Simulation summary

BiLa6S4(023) [Cmcm]
functional: r2SCAN+rVV10
surface energy: 1.01 J/m2

Bi3PbMg5Li3(0001) [R3m]
functional: r2SCAN
surface energy: 0.42 J/m2

CuCrO4 (copper(II) chromate) [Cmcm], (011) facet
functional: PBEsol
surface energy: 0.31 J/m2

BaNiTeO6 [P312], (11-21) surface, no spin
functional: r2SCAN
surface energy: 1.29 J/m2

Pd5MgSb(102) [P4/mmm]
functional: r2SCAN
surface energy: 1.44 J/m2

PdMgLiSb(100) [F-43m]
functional: PBEsol
surface energy: 0.73 J/m2

Al7Pd4La3(10-1) [C2/m]
functional: r2SCAN+rVV10
surface energy: 1.34 J/m2

NbSi15B8P8(100) [C2]
functional: r2SCAN
surface energy: 1.52 J/m2

Ti8C3N4(010) [C2/m]
functional: r2SCAN
surface energy: 1.71 J/m2

SnLa2O5(013) [Pnma]
functional: r2SCAN
surface energy: 0.76 J/m2

Ge15TaTe8Se8(-311) [P1]
functional: r2SCAN
surface energy: 0.10 J/m2

Ga2Ir(311) [Fm-3m]
functional: r2SCAN
remark: perhaps lowered by a distortion
surface energy: 1.17 J/m2

Ga3VN20O56(20-1) [C2]
functional: r2SCAN+rVV10
surface energy: 0.17 J/m2

Ni4LaB(10-12) [P6/mmm], without spin polarization
functional: r2SCAN+rVV10
surface energy: 2.04 J/m2

Ga7SbSe20 [Cm], (010) surface
functional: r2SCAN+rVV10
remark: perhaps lowered by a distortion
surface energy: 0.35 J/m2

MgSnN2 [Pna21], (010) surface
functional: r2SCAN
surface energy: 1.76 J/m2

Mg2ScSbO6 [R3], (10-17) surface
functional: r2SCAN
remark: may be polar
surface energy: 1.80 J/m2

Ca2V3O8 [C2/m], (111) surface
functional: r2SCAN+rVV10
surface energy: 1.01 J/m2

IrSi64(0001) [R-3m]
functional: r2SCAN
surface energy: 1.55 J/m2

Zn3Sr2O5(011) [Immm]
functional: r2SCAN
surface energy: 0.97 J/m2

Ru2CeBa3O9(11-22) [P6_3/mmc]
functional: r2SCAN
remark: perhaps lowered by a distortion
surface energy: 1.14 J/m2

K3InSb2 [Ibam], (110) surface
functional: r2SCAN+rVV10
surface energy: 0.34 J/m2

CrCa16Si7O32(101) [P1]
functional: r2SCAN
surface energy: 1.01 J/m2

Cu7Ge [P-6m2], (10-10) surface
functional: r2SCAN
surface energy: 1.28 J/m2

Ti3Hf2Ge4(101) [Pnma]
functional: r2SCAN
surface energy: 1.87 J/m2

Sc2BiSe [P63/mmc], (20-21) surface
functional: r2SCAN+rVV10
surface energy: 1.01 J/m2

LiLaC2N4(001) [P2_1/m]
functional: r2SCAN
surface energy: 0.44 J/m2

SnRhCuS4(011) [Imma]
functional: r2SCAN
surface energy: 0.57 J/m2

YPd3Ga2 [P6/mmm], (21-31) surface
functional: r2SCAN
surface energy: 1.28 J/m2

Zn2Ti4O(20-3) [C2/m]
functional: PBEsol
surface energy: 1.90 J/m2

ZrScN2(20-21) [P6_3/mmc]
functional: r2SCAN
surface energy: 1.98 J/m2

Ba2Ga3Ge [P-6m2], (20-23) surface
functional: r2SCAN+rVV10
surface energy: 0.79 J/m2